a free-standing (010) film of 2 cation layers cut from brookite (Pbca) TiO2 (indexed on a 9.2 × 5.4 × 5.1 Å cell, bare) was studied in r2SCAN+rVV10 (remark: not checked against measurements; these methods wrongly put other TiO2 phases below rutile), where its energy of the parent bulk crystal relative to bulk rutile (P42/mnm) equals -15.8 meV per cation.